DFT results

PBEsol ΔSCF on r2SCAN+rVV10 geometries run on bare monoclinic HfO2(-111), Cl atom (bonded to 2 Hf of the surface) of reacted SiH3Cl (split into SiH3 (on O) and Cl (on Hf)), coverage 0.76 per nm² (remark: not checked against measurements; other products may be lower) finished: Cl 2p3/2 core-electron binding energy shift (ΔCEBE) relative to Cl bound to Si in an isolated SiH₃Cl molecule = -2.81 eV
DD-r2SCAN + one-dimensional multiphonon theory with HSE06 coupling run on wurtzite ZnO, substitutional bismuth on the zinc site (Bi_Zn), μ_tot(q = +2) = 1 μB, μ_tot(q = +1) = 0 μB (remark: other routes probably dominate; depends on where the coupling is taken; such values missed their lab check badly, and real capture can be far faster) finished: direct non-radiative multiphonon capture cross-section for holes at room temperature, defect initially in charge state +1 = 7.6e-20 cm²
r2SCAN meta-GGA run on amorphous multicomponent oxide with In, Ga and Zn cations in a mole ratio of 10:1:1, O atom (bonded to 3 In at 2.14 to 2.21 Å), defect-free quenched configuration #7 (remark: such values missed their lab check; a learned potential made the glass) finished: ¹⁷O C_Q = 2.38 MHz, electric-field-gradient (EFG) asymmetry η = 0.12
optB88-vdW//rev-vdW-DF2 run on gas-to-solid reaction forming one TiSi₂(s) from TiBr₄(g) and 6 SiH₂I₂(g), with 4 SiBrI₃(g) and 6 H₂(g) as by-products (remark: this method missed its lab check, putting depositions too far uphill) finished: E_elec(products) − E_elec(reactants) = 0.40 eV, reaction free energy at 200 °C with each gas at 1 bar = -0.81 eV, reaction free energy at 300 °C with each gas at 1 bar = -1.03 eV, reaction free energy at 400 °C with each gas at 1 bar = -1.25 eV
r2SCAN with a full core hole run on amorphous In-Zn oxide (In:Zn = 1:5), O atom (neighbours Zn at 2.07 Å (which has 4 O), In at 2.11 Å (4 O), In at 2.12 Å (4 O), Zn at 2.23 Å (4 O); 2.32 Å from the defect) at an O vacancy (charge +2; the missing O was bonded to 3 In and 1 Zn; nearest metals In at 2.3 Å, In at 2.4 Å, In at 2.7 Å, Zn at 2.8 Å and Zn at 3.2 Å), 1 eV broadening, energy scale calibrated to ZnO's measured peak (remark: such values missed their lab check; a learned potential made the glass) finished: leading-edge position of the O K-edge XAS at σ_abs = 0.25 Mb = 531.24 eV, normalized first moment of the O K-edge XAS spectrum over 528–548 eV = 538.11 eV, energy of the 1st of 4 peaks in the oxygen K-edge X-ray absorption spectrum = 534.1 eV, O K-edge XAS peak position (peak 2 of 4) = 535.9 eV, E_peak (O K-edge absorption, peak 3 of 4) = 544.7 eV, O K-edge XAS peak position (4th of 4 peaks) = 546.8 eV
harmonic transition-state theory on rev-vdW-DF2 run on surface reaction CH₃CH(CH₃)OH(ads) → CH₃C(CH₃)OH(ads) + H(ads) on Cp-covered Rh(111) (1.9 Cp nm⁻²), slab cell with a surface area of 1.57 nm² (remark: this method missed its lab check on clean surfaces' barriers; may be too fast, as any rise to the separated fragments isn't counted) finished: log10 kf(200 °C) in s⁻¹ = 6.3, log10 kf(300 °C) in s⁻¹ = 7.5, log10 kf(400 °C) in s⁻¹ = 8.3
HSE06-D3(BJ)//r2SCAN+rVV10 run on 2×1-reconstructed Si(001) with unrebonded SB steps, otherwise H-terminated, reaction Ga(CH3)3(g) → Ga(CH3)2* + CH3* (dissociative adsorption) at two neighbouring atoms of a step's edge (bare Si and bare Si), in-plane supercell area 4.73 nm² (remark: not checked against measurements) finished: energy of reaction, from isolated reactants to product = -3.06 eV
ωB97M-V/SMD//B3LYP-D4 run on aqueous oxidation of the Si-Si bond of SiF3-SiH2CH3 (a cluster model of carbon-doped silicon) by peracetic acid, 3 more waters included explicitly, 1 mol dm⁻³ etchant, oxidation proceeds stepwise (remark: this method missed its lab check; the change with temperature is unreliable) finished: activation free energy at 80 °C (largest rise from the reactants or any earlier minimum) = 66.6 kJ mol⁻¹, decadic logarithm of the Eyring–Polanyi rate per bond in s⁻¹ at 80 °C with etchant at 1 mol dm⁻³ = 3.0